At the r2SCAN level, the (001) surface of La2PdCu5 in P21/m shows a surface energy of 0.96 J/m2.